{"formula": "Na2BiInS4", "sg": "P2/m", "case": "on the lattice of Na2BiInSe4", "xc": "r2SCAN", "average nearest-neighbor distance ⟨d_NN⟩ [Å]": 2.841, "mean bond length between the S site and its 6 nearest neighbours [Å]": 2.956}
{"formula": "TiRh7", "sg": "Fm-3m", "xc": "GFN1-xTB (tight binding)", "remark": "without LO-TO splitting", "top zone-centre optical mode [cm-1]": 226}
{"formula": "CaCd2Ga2N4", "sg": "Cm", "case": "on the lattice of CaMg2Ga2N4", "xc": "DD-PBE0+SOC", "calculated smallest valence-to-conduction band gap at the same k-point [eV]": 1.625}
{"formula": "orthorhombic VNO2F6", "sg": "Cmmm", "case": "at 1 GPa", "xc": "DSH", "calculated smallest valence-to-conduction band gap at the same k-point [eV]": 8.111}
{"formula": "Co3PdMn4", "sg": "Im-3m", "case": "on the lattice of Co3NiMn4", "xc": "PET-OMat-S (machine-learned potential)", "lowest q = 0 optical phonon frequency ν_opt (minus sign if imaginary) [cm-1]": 113.8}
{"formula": "cubic Cu7Ag", "sg": "Fm-3m", "xc": "PBEsol", "bulk modulus [GPa]": 159}
{"formula": "GaVO4", "sg": "I-4", "case": "at 4 GPa", "xc": "r2SCAN", "remark": "doubtful: it relaxed to a cell whose proportions differ from the given one's by over 8%", "calculated band gap [eV]": 3.51}
{"formula": "monoclinic AgHg2GaSe3S", "sg": "Cm", "xc": "LDA", "ΔE_f [eV/atom]": -0.35}
{"formula": "rhombohedral MgSc2C", "sg": "R-3m", "xc": "MS2", "density of states within about 0.2 eV of the Fermi energy [states/eV per atom]": 0.641, "mean Fermi velocity ⟨v_F⟩ [10⁵ m/s]": 2.547}
{"formula": "orthorhombic TiV2TaC4", "sg": "Pmm2", "xc": "HSE06", "ΔE_f [eV/atom]": -0.71}
{"formula": "Lu3O4Br", "sg": "P4/mmm", "case": "on the lattice of La3O4Br", "xc": "r2SCAN", "lowest q = 0 optical phonon frequency ν_opt (minus sign if imaginary) [cm-1]": -59.77, "mean high-frequency relative permittivity": 3.785, "orientationally averaged refractive index in the long-wavelength limit": 1.945, "refractive index difference n_e − n_o": -0.170}
{"formula": "Ni2Fe3", "sg": "Immm", "xc": "r2SCAN", "remark": "doubtful: it relaxed to a cell whose proportions differ from the given one's by over 8%", "calculated band gap [eV]": 0.00}
{"formula": "Ag2ZnGeTe4", "sg": "I-4", "xc": "r2SCAN", "lowest q = 0 optical phonon frequency ν_opt (minus sign if imaginary) [cm-1]": 27.62}
{"formula": "orthorhombic CsKPdCl4", "sg": "Pmmm", "case": "biaxially strained by -3% in the (001) plane", "xc": "PBEsol", "calculated band gap [eV]": 1.59}
{"formula": "cubic TaRu2Ti", "sg": "Fm-3m", "xc": "PBEsol", "ΔE_f [eV/atom]": -0.53}
{"formula": "tetragonal Na3Hg2In3Te8", "sg": "P-4", "xc": "SCAN+rVV10", "hole effective mass m_h* harmonically averaged over directions [mₑ]": 0.293}
{"formula": "Ga6PNSb4", "sg": "C222", "xc": "LDA", "volume per atom [Å3/atom]": 23.0}
{"formula": "LaHg3Al", "sg": "I4mm", "case": "-1% biaxial strain in the (001) plane", "xc": "HSEsol", "volume per atom [Å3/atom]": 23.1}
{"formula": "hexagonal CdHOBr", "sg": "P6_3mc", "case": "biaxially strained by +4.5% in the (0001) plane", "xc": "HISS", "calculated band gap [eV]": 3.55}
{"formula": "rhombohedral ordered ZnSe0.4Te0.6", "sg": "R3m", "xc": "r2SCAN", "remark": "without LO-TO splitting", "top zone-centre optical mode [cm-1]": 224}
{"formula": "monoclinic Zn5MgS6", "sg": "C2/m", "xc": "SevenNet-0 (machine-learned potential)", "bulk modulus [GPa]": 80}
{"formula": "tetragonal NiAu", "sg": "P4/nmm", "case": "at 6 GPa", "xc": "PET-OMat-S (machine-learned potential)", "volume per atom [Å3/atom]": 13.8}
{"formula": "Zr2AgIn", "sg": "P4/mmm", "xc": "HSE06", "ΔE_f [eV/atom]": -0.19}
{"formula": "orthorhombic HfZrCoNi", "sg": "Amm2", "xc": "r2SCAN", "remark": "without LO-TO splitting", "top zone-centre optical mode [cm-1]": 223}